Calculated properties

Formula	Space group	Theory	Result
tetragonal GaLiSe4Sn	I-4	r2SCAN+rVV10	formation energy -0.8 eV atom⁻¹
monoclinic BaCaLa2Te4	P2/m	r2SCAN+rVV10	Ba 5p orbital occupancy per atom 6.0; Ba 5p-band center vs. EF (occupied states) -14.46 eV; La 5d orbital occupancy per atom 2.2; La 4f orbital occupancy per atom 0.2; La 4f-band center vs. EF (occupied states) -2.43 eV; Te 5s orbital occupancy per atom 1.7
monoclinic NbPd4V	C2/m	r2SCAN	Drude plasma energy ħΩ_p 3.02 eV; RMS Fermi velocity 3.30 ×10⁵ m/s; bulk resistivity × electron mean free path 19.7 ×10⁻¹⁶ Ω m²; lowest plasma frequency ωp 2.58 eV; largest principal plasma frequency 3.40 eV; resistivity × MFP along the best axis 15.4 ×10⁻¹⁶ Ω m²
monoclinic Br4CsHgLi	P21/m	r2SCAN+rVV10	electron effective mass mn* (density of states) 0.59 m0; effective density of states in the conduction band at 300 K 1.1e+19 per cm³; energy distance from the lowest conduction band to the next 0.47 eV; hole effective mass 1.3 m0; density-of-states mass md* for holes 2.5 m0; valence band effective density of states Nv at 300 K 9.8e+19 per cm³
orthorhombic PtW	Amm2	r2SCAN	formation energy -0.2 eV atom⁻¹
tetragonal Ag3Ba2InZn4	P-4m2	r2SCAN	absolute value of the nuclear quadrupole coupling constant of indium 114 MHz; highest In NQR frequency 19.0 MHz
Ca2TeSe	P4/mmm	r2SCAN+rVV10	Te 5s orbital occupancy per atom 1.8; occupied Te 5s band centre relative to the VBM -10.16 eV; Te 5p orbital occupancy per atom 5.4; occupied Te 5p band centre relative to the VBM -1.70 eV; Se 4p orbital occupancy per atom 5.4; occupied Se 4p band centre relative to the VBM -1.54 eV
monoclinic HNaO6P2	C2/c	r2SCAN	ΔE(VB1–VB2) 0.00 eV